First-principles data

Within DFT-HSE06, Sr4CdCuP2As2 (Cm) is found to have a DOS within ~0.4 eV of EF of 0.259 states/eV per atom.
Within optPBE-vdW, the (010) surface of TiRu6Al5 (Cmmm) (19.0 Å film) is found to have an electron work function of 4.86 eV.
Within DFT-r2SCAN, a neutral platinum vacancy defect (Vac(Pt)) (site 3 of 5) in Pt12AgZn3 (P4/mmm) (supercell of 32 atoms) is found to have a mean outward NN displacement Δr around the defect of -0.050 Å and a maximum host-atom displacement Δr_max of 0.084 Å.
the La2Au4Ag3(001) surface (Fmmm) (film 21.7 angstroms in thickness) was studied in DFT-r2SCAN, where its electron work function equals 3.74 eV.
Ta3W (R-3m) was studied in DFT-HSE06, where its DOS within ~0.4 eV of EF equals 0.843 states/eV per atom.
Within DFT-r2SCAN, Na substituting for Hf in HfTiRh6 (P4/mmm) (1 in 4) is found to have a DOS within ~0.4 eV of EF of 0.863 states/eV per atom.
Zr3SnN (Cmcm) was studied in DFT-PBEsol, where its computed energy gap equals 0.00 eV.
Within DFT-r2SCAN, a neutral lanthanum vacancy defect (Vac(La)) (next to 3 Ir and 3 Te) in La8Ir3Te4Se (R-3m) (supercell of 32 atoms) is found to have a DOS within ~0.4 eV of EF of 0.627 states/eV per atom.
the Y6FeSn2(10-10) surface (P-62m) (film 7.0 angstroms in thickness) was studied in DFT-PBEsol, where its electron work function equals 3.23 eV.
Within DFT-r2SCAN, a neutral vanadium vacancy defect (Va(V)) (next to 4 Ru and 4 V) in V3Ru (Fm-3m) (supercell size: 32 atoms, chemical potential limit: Ru-rich) (remark: doubtful) is found to have a ΔEf of 3.16 eV.
The (101) surface of Pd5Ni (P4/mmm) (10.6 Å film) was studied in WC (remark: doubtful: it includes the strain energy of another functional's geometry), where its surface energy σ equals 2.10 J/m^2.
Arsenic substituting for sulfur (As(S)) (site 1 of 4) in CdHgSSe (Cm) (site fraction 1/8) was studied in DFT-HSE06, where its computed largest gap near EF equals 0.507 eV and its computed energy gap between occupied and unoccupied states equals 0.000 eV.